ReCoTa (P3m1) by RPBE → net spin moment 0.7 Bohr magnetons per atom
LiScF4 (R-3m), at 2.5 GPa by AM05 → mean atomic volume 11 Å³ per atom